DFT results

| compound | space group | method | enthalpy of formation [eV atom⁻¹] |
|---|---|---|---|
| KNa7Ni2O6 | C2/m | PBE+U | -1.37 |